DFT results

manganese gallate [I-4, tetragonal]
functional: r²SCAN+U
me*: 0.36 m_0

U4C2N [R-3m, rhombohedral]
functional: r²SCAN
CIELAB lightness L*: 74
CIELAB a*: -1
b* coordinate in CIELAB colour space: -1
colour coordinate C* (CIELAB): 1

Zr7Pd3 [P6_3mc, hexagonal]
functional: r²SCAN
electronic DOS at the Fermi energy: 0.97 per eV per atom

LaCo2Zn [R3m, rhombohedral]
functional: r²SCAN
μ0M: 0.45 T
spin polarization ratio at the Fermi level: 33 %